DFT results

Formula  Space group  System  Functional  Remark  Result  experiment
V6WMo  Amm2  Ta substituting for Mo, 1 in 4  HSE03  -  electronic density of states near the Fermi level (within about 0.4 eV) 1.018 states/eV per atom  -
InAlTe3(010)  P21/c  film thickness 12.2 Å  mBEEF  -  calculated E_gap 1.25 eV  -
InAl7P4As4  Pm  -  HSE  -  calculated widest gap in the density of states around E_F 2.317 eV; calculated electronic gap between occupied and empty levels 2.317 eV  -
SrBi2SnO6  R3  neutral Bi vacancy (site 1 of 2), 30-atom cell  rSCAN  -  maximum local spin moment 0.116 μ_B  -
Rb3LuF6(010)  C2/m  film thickness 6.6 Å  HSE  -  surface formation energy 0.23 J m-2  -
MgRh4Se8  F-43m  -  rMS-RPBEl  -  electronic density of states near the Fermi level (within about 0.4 eV) 0.609 states/eV per atom  -
ordered CdS0.25Se0.5Te0.25  Amm2  -  r²SCAN  -  cell volume per atom 29.3 Å3/atom  -
VS2N3Cl2  P-1  -  rev-vdW-DF2  -  cell volume per atom 18.2 Å3/atom  -
Tl4ZrTe4  C2/m  neutral Te vacancy (next to 4 Tl and 2 Zr), 27-atom cell  HSE  -  calculated widest gap in the density of states around E_F 0.946 eV; calculated electronic gap between occupied and empty levels 0.291 eV  -
A15 V3Ir  -  Sn_{Ir} center, 1-in-8 replacement  r²SCAN+SOC  -  ΔE_sub 2.34 eV  -
Sr3V2O8  R-3m  Ca substituting for Sr (6-fold site), 1 in 12  RS-DDH  -  calculated widest gap in the density of states around E_F 6.283 eV; calculated electronic gap between occupied and empty levels 6.283 eV  undoped Sr3V2O8 (rhombohedral, R-3m): optical gap 3.85 eV (fundamental absorption boundary, optical absorption)
YSI  Pmmn  2D sheet, 2-layer  r²SCAN+D3(BJ)  doubtful  m_e* 0.59 m_e  -
Ta2MoGa  P4/mmm  -  r²SCAN  -  a 3.341 Å; c-axis lattice parameter 5.923 Å  -
MgCu6Al  P-6m2  V_{Cu}⁰ center (site 2 of 2), 24-site supercell  WC  -  electronic density of states near the Fermi level (within about 0.4 eV) 0.277 states/eV per atom  -
MgPt3O8  R-3m  2D sheet, 2-layer  r²SCAN+rVV10  -  WF 7.64 eV  -
ε-FeSi-type NiSi  -  -  DFT-LDA  -  electronic density of states near the Fermi level (within about 0.4 eV) 0.350 states/eV per atom  -
AuAgSn4  C2/m  As substituting for Sn, 1 in 16  MS-PBEl  doubtful: it includes the strain energy of another functional's geometry  ΔE_sub 0.54 eV  -
Bi4Sb2Se4S2Te3  P-1  -  rev-vdW-DF2  -  cell volume per atom 29.7 Å3/atom  -
Ba6ZrS8  Fm-3m  V_{Ba}⁰ center, 30-site supercell  AM05  doubtful: the moment doesn't fit the electron count, so bands are partly filled on this k-mesh  total magnetization of the cell 1.762 μ_B; maximum local spin moment 0.218 μ_B  -
TiHfCN(110)  P4/mmm  film thickness 4.4 Å  BLYP  -  electronic density of states near the Fermi level (within about 0.2 eV) 0.340 states/eV per atom  -
diamond cubic Sn  -  Nb_{Sn} center, Nb doping level: 12.5%  vdW-DF3-opt1  -  electronic density of states near the Fermi level (within about 0.4 eV) 0.592 states/eV per atom  -
Mg2Rh4SnGe  P4/mmm  neutral Ge-on-Mg antisite (14-fold site), 32-atom cell, from the pure elements  GGA-PBEsol  -  energy of formation 1.04 eV  -
CuAlSTe  Cc  -  GW (G0W0@r²SCAN)  -  calculated E_gap 2.29 eV  -
CaF2  P-62m  V_{Ca}⁰ center (site 1 of 2), 27-atom supercell, F-rich conditions  GGA-PBEsol  -  energy of formation 2.13 eV  -
ReO3-type CaZrF6(110)  -  film thickness 12.0 Å  r²SCAN  -  surface formation energy 0.58 J m-2  -
Ca3Pd2As4(001)  C2/m  film thickness 16.1 Å  GGA-PBEsol  -  electronic density of states near the Fermi level (within about 0.2 eV) 0.416 states/eV per atom  -
V2CoPd(110)  P4/mmm  film thickness 5.5 Å  MS-PBEl  doubtful: it includes the strain energy of another functional's geometry  surface formation energy 2.53 J m-2  -
zinc-blende MgTe  -  Na_{Mg} center, 1-in-16 replacement  r²SCAN  -  maximum local spin moment 0.095 μ_B  -
YIr3(100)  C2/m  film thickness 4.3 Å  GGA-PBEsol  -  WF 4.42 eV  -
LaYPd6  P4/mmm  Zr_{Y} center, 1-in-4 replacement  PET-OMAD-S (machine-learned potential)  -  ΔE_sub -0.15 eV  -
Cu2Sn  P4/nmm  Ge_{Sn} center, 1-in-8 replacement  r²SCAN  -  ΔE_sub 0.29 eV  -
Mo2SeTe3  P2/m  sheet, 1 layer  MS-PBEl  -  calculated minimum direct energy gap 1.190 eV  -